Calculated properties

formula	symmetry	case	functional	remark	result
SrRh2B2N	I4/mmm	neutral N vacancy, 30-atom cell	r²SCAN+SOC	-	electronic DOS in a window of about ±0.4 eV centered on the Fermi energy 0.209 states/eV per atom
Ge₃Te₄	C2/m, #12	(110) face, 11.4 Å thick	r²SCAN	-	average nearest-neighbor distance 2.704 Å; extent of the slab's atomic coordinates along the surface normal 10.89 Å; shortest interatomic distance 2.619 Å
BaPbF6	R-3	-	r²SCAN	-	formation energy from the elements -3.0 eV per atom
Mg₆RhIn₂	P31m, #157	neutral indium-site vacancy, supercell size: 54 atoms, reference: pure elements	PET-MAD-S 1.6 (machine-learned potential)	-	energy of formation 1.2 eV
Cu₂CrS₄	P4̄2m, #111	two-dimensional crystal, 1L nanosheet	rVV10	-	formation energy from the elements -0.4 eV per atom
Ir₈Pt	I4/mmm, #139	(100) face, 4.1 Å thick	r²SCAN	-	average nearest-neighbor distance 2.542 Å; extent of the slab's atomic coordinates along the surface normal 2.513 Å; shortest interatomic distance 2.468 Å
Ag₅Sn	R32, #155	magnesium at the silver position (next to 10 Ag and 2 Sn), 1 in every 20 substituted	r²SCAN+SOC	doubtful: it includes the strain energy of another functional's geometry	ΔE_sub -0.5 eV
HfSn3S6Se2	Pm	neutral Se vacancy (site 2 of 2), 24-atom cell	HISS	-	computed occupied-unoccupied gap 0.000 eV; net spin magnetisation per cell 0.000 μ_B; maximum local spin moment 0.036 μ_B
UMoC₂	Pnma, #62	(001) face, 11.0 Å thick	r²SCAN	-	work function Φ 4.8 eV
BaCd	-	film with its surfaces parallel to the (110) planes, about 9 Å thick, with calcium in place of the outermost barium	r²SCAN	-	work function Φ 3.1 eV
YLuSb₂O₈	C2, #5	-	GGA-PBEsol	-	static εr 15
Au₅Cu₇	C2/m, #12	neutral gold-site vacancy (next to 2 Au and 10 Cu), 36-atom supercell	r²SCAN	-	mean outward displacement of first-shell atoms from the defect site -0.133 Å; max. displacement of host atoms 0.674 Å
HfPt₂S₃Se₃	-	nitrogen at the sulfur position (site 2 of 3) in a sheet, 1 in every 9 substituted	DFT-LDA	doubtful: it includes the strain energy of another functional's geometry	ΔE_sub 2.7 eV
TaNb₄Mn₅	P4/mmm, #123	-	GGA-PBEsol	-	c33 464.6 GPa; c44 68.86 GPa; Poisson's ratio from the Hill-averaged bulk and shear moduli 0.321; longitudinal wave speed cL in a polycrystal 6.155 km s⁻¹; shear sound speed (polycrystalline) 3.160 km s⁻¹; θD from the mean sound velocity 438.6 K
Pt₇Cu₅	Pmm2, #25	neutral copper-site vacancy (next to 6 Cu and 6 Pt), in the copper-rich limit, using a cell of 36 atoms	PET-OMat-S (machine-learned potential)	-	energy of formation 1.1 eV
thortveitite-type Y₂Si₂O₇	-	strontium at the yttrium position, 1 in every 6 substituted	GGA-PBEsol	-	ΔE_sub 4.2 eV
AlBN₂	Pc, #7	-	GGA-PBEsol	-	formation energy from the elements -1.2 eV per atom
monoclinic V₆C₅	C2/m, #12	-	HSE	-	electronic DOS in a window of about ±0.4 eV centered on the Fermi energy 0.359 states/eV per atom
MgH₄O₂Br₂	C2/m, #12	-	GGA-PBEsol	-	lattice parameter a 9.277 Å; c-axis lattice parameter 3.879 Å
Ge2CSn3Si2	Cm	-	HSE	doubtful: it includes the strain energy of another functional's geometry	formation energy from the elements 0.3 eV per atom
Rb₃ZnH₅	I4/mcm, #140	antimony at the zinc position, 1 in every 4 substituted	SOGGA	-	net spin magnetisation per cell 1.002 μ_B; maximum local spin moment 0.184 μ_B
PbC₂N₂S₂	C2/c, #15	neutral carbon-site vacancy, 28-atom supercell	HSE	-	mean outward displacement of first-shell atoms from the defect site -0.015 Å; max. displacement of host atoms 1.242 Å
MgCo	Fd3̄m, #227	-	HSE	-	electronic DOS in a window of about ±0.4 eV centered on the Fermi energy 0.434 states/eV per atom; spin polarisation near the Fermi level -38.52 %; maximum local spin moment 2.289 μ_B
HfSn₂GeO₈	Cmmm, #65	neutral tin-site vacancy, 24-atom supercell	r²SCAN	-	mean outward displacement of first-shell atoms from the defect site 0.121 Å; max. displacement of host atoms 0.748 Å